Computed values

compound & system & theory & remark & increase in infrared intensity per cell (equivalent single line of the same height) [km/mol] \\
\hline
clean (2 × 1) Si(001) surface & gain peak (mostly the symmetric B-H stretch of BH2 bonded to Si and Sn) in the infrared difference spectrum (after less before, reacting groups only, field normal to the surface, 20 cm-1 line width) of the step BH3(g) → BH2* + H* (at the two atoms of one dimer (bare Si and bare Sn)), 2.4 nm² cell & r2SCAN+rVV10 & not checked against measurements; the product may have lower forms & 18 \\
Q³ α-cristobalite SiO2(101) surface (4.9 SiOH nm⁻²) & gain peak (mostly the N-H stretch of NH bonded to Hf and N) in the infrared difference spectrum (after less before, reacting groups only, field normal to the surface, 20 cm-1 line width) of the step O-HfCl3* + Me2NNH2 → O-HfCl2(NHNMe2)* + HCl (earlier: HfCl4 binds at O-H and loses Cl as HCl), 1.6 nm² cell & r2SCAN+rVV10 & not checked against measurements; the product may have lower forms & 3.2 \\
H/Ge(100)-(2×1) at 1 ML coverage (one H on each dimerized Ge) & gain peak (mostly the N-C stretch of CH2 bonded to C and N; the higher in wavenumber of 2 such) in the infrared difference spectrum (after less before, reacting groups only, field normal to the surface, 20 cm-1 line width) of the step Ge-H* + Hf(NEtMe)4 → Ge-Hf(NEtMe)3* + HNEtMe, 1.3 nm² cell & r2SCAN+rVV10 & not checked against measurements; the product may have lower forms & 15 \\
amorphous HfO2 with 6.7 OH per nm² & gain peak (mostly the O-H stretch of hydrogen-bonded OH bonded to two Hf) in the infrared difference spectrum (after less before, reacting groups only, field normal to the surface, 20 cm-1 line width) of the step O-H* + O-HfCl3* → (O)2HfCl2* + HCl (earlier: HfCl4 binds at O-H and loses Cl as HCl), 1.2 nm² cell & r2SCAN+rVV10 & not checked against measurements; one small patch, and a learned potential made the glass; the product may have lower forms & 33 \\
hydroxylated MgO(111), with 13.1 bridging OH per nm² & gain peak (mostly the antisymmetric deformation of CH3 bonded to N) in the infrared difference spectrum (after less before, reacting groups only, field normal to the surface, 20 cm-1 line width) of the step O-H* + Hf(NMe2)4 → O-Hf(NMe2)3* + HNMe2, 0.9 nm² cell & r2SCAN+rVV10 & not checked against measurements; the product may have lower forms & 6.5 \\